First-principles data

| compound | system | functional | remark | Ga(attacked)–O(leaving) distance [Å] | d(Ga–O) between the attacked atom and the O from the molecule [Å] | interatomic distance between the reacting molecule's O and the migrating H [Å] | O(leaving)–H(transferred) distance [Å] |
|---|---|---|---|---|---|---|---|
| InGaZnO4 glass | reaction Ga-O + CH3OH → Ga-OCH3 + H-O of one molecule with one Ga-O bond, at one 1.84 Å bond picked for a low product, with the attacked Ga bonded to 4 O, and the leaving O to 2 Ga and 1 Zn at angles of 111° and 123° to the bond, at the transition state | r2SCAN+rVV10 | a learned potential made the glass; other bonds change too | 1.94 | 2.56 | 1.02 | 1.44 |